Computed values

formula  system  method  average nearest-neighbor distance [Å]  geometric thickness (center to center of the outermost atoms) [Å]  nearest-neighbor distance between a substituted site and the rest of the film [Å]
TaMo2C  (11-20) thin film, thickness: approx. 8 Å, indexing: ordered cell, substitution: V for outermost Mo  PBEsol  2.195  5.998  1.976